Computed values

r2SCAN+rVV10 gives monoclinic Nb3MoSe8 (Pm, #6) an average Bader charge of Nb of 1.52 e, an average Bader charge of Mo of 1.07 e and an average Bader charge of Se of -0.70 e. r2SCAN+rVV10 gives Sc(NH3)Br3 (P-1) an average Bader charge of Sc of 1.96 e, an average Bader charge of N of -1.25 e, an average Bader charge of H of 0.43 e and an average Bader charge of Br of -0.67 e. r2SCAN+rVV10 gives rhombohedral La4GeS3 (R-3m, #166) an average Bader charge of La of 1.59 e, an average Bader charge of Ge of -1.80 e and an average Bader charge of S of -1.52 e. r²SCAN predicts that tetragonal Sc4BBi2 (I4/mmm, #139) has an average Bader charge of Sc of 1.49 e, an average Bader charge of B of -2.40 e and an average Bader charge of Bi of -1.77 e. r²SCAN predicts that orthorhombic Sc6SiTe2 (Pnma, #62) has an average Bader charge of Sc of 0.97 e, an average Bader charge of Si of -2.57 e and an average Bader charge of Te of -1.64 e. r2SCAN+rVV10 gives rhombohedral TlPt2S3 (R-3m, #166) an average Bader charge of Tl of 0.62 e, an average Bader charge of Pt of 0.27 e and an average Bader charge of S of -0.39 e. r²SCAN predicts that Pt2AuB (R-3m) has an average Bader charge of Pt of -0.17 e, an average Bader charge of Au of -0.10 e and an average Bader charge of B of 0.44 e. r2SCAN+U predicts that CrTaO4 (P21/c) has an average Bader charge of Cr of 1.92 e, an average Bader charge of Ta of 3.06 e and an average Bader charge of O of -1.25 e. r²SCAN predicts that Nb4MnRu5 (C2/m) has an average Bader charge of Nb of 1.17 e, an average Bader charge of Mn of 0.14 e and an average Bader charge of Ru of -0.97 e. r²SCAN predicts that tetragonal Hf4NiIr3 (I4/mmm, #139) has an average Bader charge of Hf of 1.71 e, an average Bader charge of Ni of -0.76 e and an average Bader charge of Ir of -2.03 e. r²SCAN gives rhombohedral SrCu2Ag (R3m, #160) an average Bader charge of Sr of 1.37 e, an average Bader charge of Cu of -0.35 e and an average Bader charge of Ag of -0.66 e. r²SCAN gives orthorhombic VMoB4 (Immm, #71) an average Bader charge of V of 1.31 e, an average Bader charge of Mo of 1.03 e and an average Bader charge of B of -0.59 e.